Computed values

* Ta₂SiC (P6₃/mmc): revTPSS energy of formation -0.6 eV per atom
* Cu₆SnWSe₇S (R3m): DFT-r2SCAN energy of formation -0.4 eV per atom
* Cu₂ZnSnSeTe₃ (Cm): SCAN (remark: doubtful: it includes the strain energy of another functional's geometry) energy of formation -0.3 eV per atom
* LaYSbSe (P2/m): r2SCAN+SOC energy of formation -1.8 eV per atom
* ordered TaMoS₃.₅Se₀.₅ (P3m1): rVV10 energy of formation -0.9 eV per atom
* Ca3MgAg2 (P4/mmm): DFT-PBEsol energy of formation -0.2 eV per atom
* TaCu₂Al (Fm3̄m): DFT-HSE06 energy of formation 0.0 eV per atom
* RbKN2F (C2/m): DFT-HSE06 energy of formation -1.0 eV per atom
* Hf₂MoSb (P4/mmm): PET-OMat-S (machine-learned potential) energy of formation -0.3 eV per atom
* Ba₂Pb₃SnS₆ (C2): DFT-PBEsol energy of formation -1.1 eV per atom
* VRh (P4/mmm): DFT-r2SCAN energy of formation -0.4 eV per atom
* ordered Cd₀.₂Zn₀.₈Se₀.₂Te₀.₈ (R3m): LAK (remark: doubtful: it includes the strain energy of another functional's geometry) energy of formation -0.6 eV per atom
* KRbTlI₃ (C2/c): DFT-r2SCAN energy of formation -1.5 eV per atom
* ScAlNb₂O₈ (P2): DFT (LDA) (remark: doubtful: it includes the strain energy of another functional's geometry) energy of formation -3.3 eV per atom
* NaGaSnO₄ (I4̄): DFT-r2SCAN energy of formation -1.8 eV per atom
* ordered Zr₀.₅Ti₀.₅B₂ (Immm): MS2 (remark: doubtful: it includes the strain energy of another functional's geometry) energy of formation -1.0 eV per atom
* Ag₂GeS₃ (Cc): PET-OMAD-S (machine-learned potential) energy of formation -0.2 eV per atom [experiment: Ag2GeS3 (Cmc21): formation enthalpy = -198 kJ/mol (298 K, EMF)]
* SrTiF6 (R-3m): r2SCAN+rVV10 energy of formation -4.0 eV per atom
* NiCr (Pmma): SevenNet-l3i5 (machine-learned potential) energy of formation 0.0 eV per atom
* TiGaSb (P4/nmm): r2SCAN+SOC energy of formation -0.3 eV per atom
* indium(II) telluride (P6̄m2): r2SCAN+rVV10 (remark: doubtful: it includes the strain energy of another functional's geometry) energy of formation -0.4 eV per atom [experiment: InTe (I4/mcm): formation enthalpy = -17.2 kcal/mol (298 K)]
* TiP₄ (C2/m): DFT-HSE06 (remark: doubtful: it includes the strain energy of another functional's geometry) energy of formation -0.4 eV per atom
* ordered Mg₀.₂Cd₀.₄Hg₀.₄Te (Imm2): DFT-PBEsol energy of formation -0.4 eV per atom
* MgBePb₂As₄ (I4̄): DFT-PBEsol energy of formation 0.0 eV per atom
* LaYMn2Ru2P4 (C222): DFT-PBEsol energy of formation -1.0 eV per atom
* Nb₈Au (I4/mmm): PET-OMat-S (machine-learned potential) energy of formation -0.1 eV per atom
* NbRhGe (F4̄3m): DFT-r2SCAN energy of formation -0.7 eV per atom
* cadmium diarsenide (P3̄m1): DFT (LDA) energy of formation 0.1 eV per atom [experiment: CdAs2 (I4122): formation enthalpy = -4.2 kcal/mol (298 K)]
* TiSiC₂ (P6₃mc): DFT-PBEsol energy of formation -0.1 eV per atom
* LiScNiPb (F4̄3m): mBEEF energy of formation -0.5 eV per atom
* ordered In₀.₇₅Ga₀.₂₅As₀.₇₅Sb₀.₂₅ (Cm): AM05 (remark: doubtful: it includes the strain energy of another functional's geometry) energy of formation -0.2 eV per atom
* Sc₃AlIr₄ (Im3̄m): TPSS (remark: doubtful: it includes the strain energy of another functional's geometry) energy of formation -1.0 eV per atom